Calculated properties

## TaC(100) covered by rhombohedral Al2O3(01-12)
r2SCAN+rVV10 results
remark: this method missed its lab check
optical dielectric constant of the film along the surface normal: 3.11

## crystalline Ti3ZrN4/amorphous Al2O3 interface, with 4.5 interfacial O atoms per nm²
r2SCAN with HSE06 band edges results
remark: a learned potential made the glass; doubtful
p-type barrier height: 3.334 eV

## AlN(0001) covered by MgGa2
r2SCAN with HSE06 band edges results
remark: this method failed its lab check
n-type barrier height: 2.45 eV
p-type barrier height: 3.16 eV

## InGaP2(110) covered by Cr3Si
r2SCAN meta-GGA results
interfacial energy γ: 1.67 J/m²

## interface between amorphous Y0.6Ti0.4O1.7 and 4H-SiC
r2SCAN meta-GGA results
remark: a learned potential made the glass
ρ (insulator): 4.413 g/cm3
high-frequency dielectric constant of the insulator: 4.083

## BaMoO3(100)/Te(10-10)
r2SCAN+rVV10 with HSE06 band edges results
remark: this method failed a lab check: a barrier's change between two metals on one substrate
n-type barrier height: 0.20 eV
p-type barrier height: 0.21 eV

## S_N at the Pt(311)/GaN(10-10) interface, 2.02×10¹⁴ atoms/cm²
HSE06 hybrid DFT results
remark: the reference site may not be converged; a lone dopant may differ; an idealized interface; the same calculation in r2SCAN failed its lab check on Si and Ge
impurity segregation energy (interface minus bulk GaN): -2.74 eV

## hexagonal Si3N4(10-10) covered by HoTl(100)
r2SCAN+rVV10 results
remark: this method failed a lab check: work of separation
work of separation per unit area: 3.38 J/m²

## β-Ga2O3(100) covered by CrPt3
r2SCAN meta-GGA results
interfacial energy γ: 2.29 J/m²

## Pt(111)/CaTiO3(001)
r2SCAN+rVV10 results
interface spacing: 1.99 Å

## amorphous Sc0.8Hf0.2O1.6 on GaN
dielectric-dependent PBE0 results
remark: a learned potential made the glass
computed forbidden gap width of the dielectric: 5.975 eV

## amorphous SiO2/predominantly crystalline HfO2 with an oxide layer of 50% gadolinium and 50% phosphorus
r2SCAN with HSE06's opening results
remark: a learned potential made the glass; 4f levels left out
computed slab band gap: 4.900 eV

## vertical InSe/CdPSe3 heterostructure of monolayers
r2SCAN+rVV10 results
adhesion energy: 11.89 meV/Å²
interlayer separation: 3.523 Å
dipole-induced potential step at the interface: 0.041 eV

## Rh(111) covered by cubic ZrO2(111) (distorted by relaxation)
r2SCAN+rVV10 results
remark: this method missed its lab check
optical dielectric constant of the film along the surface normal: 5.18

## AlSb(110)/InGaSb2(100) [zincblende (110)] heterojunction, coincidence cell 3
r2SCAN+rVV10 with dielectric-dependent hybrid r2SCAN band edges results
remark: this method missed its lab check
barrier height for holes going from AlSb to InGaSb2: -0.64 eV
barrier height for electrons going from InGaSb2 to AlSb: 0.99 eV

## vertical InSe/BiITe heterostructure of monolayers
r2SCAN+rVV10 with HSE06 band edges results
remark: this method failed a lab check: barrier for holes
barrier height for holes going from BiITe to InSe: 0.660 eV

## Au(001)/SrMoO4(001)
r2SCAN+rVV10 results
remark: this method failed a lab check: a work of adhesion's change between two substrates
interface separation energy: 0.53 J/m²
effective work of adhesion min(W_sep, 2γ_metal): 0.53 J/m²
wetting angle: 128 deg

## c-BN(110) covered by α-FeSi2
r2SCAN meta-GGA results
interfacial energy γ: 4.34 J/m²

## KTaO3/BiGa0.25Sc0.75O3 on SrTiO3(001)
a dielectric-dependent hybrid + spin-orbit coupling results
barrier height for holes going from KTaO3 to BiGa0.25Sc0.75O3: -1.142 eV
computed band gap of KTaO3: 3.854 eV
computed band gap of BiGa0.25Sc0.75O3: 3.510 eV

## Cd2SeTe(001) covered by NbCr2
r2SCAN with HSE06 band edges results
remark: this method failed its lab check
n-type barrier height: -0.09 eV
p-type barrier height: 1.19 eV

## Cu2SiS3(010) covered by monoclinic MoO2(10-1)
r2SCAN+rVV10 results
remark: this method failed a lab check: work of separation
work of separation per unit area: 1.64 J/m²

## CaZn2P2(0001) covered by Cu(111)
r2SCAN+rVV10 results
minimum atom–atom distance between film and substrate: 2.35 Å
interfacial dipole shift: 0.72 eV

## ZnO(000-1) covered by RhSn2
r2SCAN with HSE06 band edges results
remark: this method failed its lab check
n-type barrier height: 0.32 eV
p-type barrier height: 2.18 eV

## ZnSnSb2(100)/CdTe(100) heterojunction, coincidence cell 2
r2SCAN+rVV10 with HSE06 band edges results
remark: not checked against measurements
barrier height for holes going from ZnSnSb2 to CdTe: 1.01 eV
barrier height for electrons going from CdTe to ZnSnSb2: 0.08 eV

## Hg0.0625Zn0.6875Cd0.25Se/ZnSe on GaAs(001)
HSE06 + spin-orbit coupling results
barrier height for electrons going from Hg0.0625Zn0.6875Cd0.25Se to ZnSe: 0.443 eV
barrier height for holes going from Hg0.0625Zn0.6875Cd0.25Se to ZnSe: 0.115 eV
computed band gap of Hg0.0625Zn0.6875Cd0.25Se: 1.761 eV
computed band gap of ZnSe: 2.318 eV

## amorphous La0.8Al0.2O1.5 on Ge
r2SCAN meta-GGA results
remark: a learned potential made the glass; this method failed its lab check
ρ (insulator): 5.614 g/cm3
high-frequency dielectric constant of the insulator: 3.909

## ferroelectric orthorhombic ZrO2(110) covered by SrF2(110)
r2SCAN+rVV10 results
work of separation per unit area: 1.30 J/m²
minimum atom–atom distance between film and substrate: 2.09 Å
interfacial dipole shift: -1.17 eV

## CdSe(0001) covered by VCoSi
r2SCAN meta-GGA results
interfacial energy γ: 1.58 J/m²

## interface between amorphous Pr0.8Zr0.2O1.6 and 4H-SiC
r2SCAN meta-GGA results
remark: a learned potential made the glass
ρ (insulator): 6.267 g/cm3
high-frequency dielectric constant of the insulator: 4.263

## Si(111) covered by C49-TiSi2, with segregated As
r2SCAN meta-GGA results
interfacial energy γ: 1.21 J/m²

## crystalline Pt3Ir on amorphous ZrO2 with 7 O/nm² between them
r2SCAN meta-GGA results
remark: a learned potential made the glass
work function of the metal surface exposed by separating the interface: 6.774 eV
unrelaxed work of adhesion: 1.723 J/m²

## ZnS1−xTex (x = 0.4375)/HgxZn1−xS (x = 0.5) heterojunction on GaAs(001)
HSE06 + spin-orbit coupling results
barrier height for electrons going from ZnS0.5625Te0.4375 to Hg0.5Zn0.5S: -1.351 eV
barrier height for holes going from ZnS0.5625Te0.4375 to Hg0.5Zn0.5S: 0.728 eV
computed band gap of ZnS0.5625Te0.4375: 2.200 eV
computed band gap of Hg0.5Zn0.5S: 1.577 eV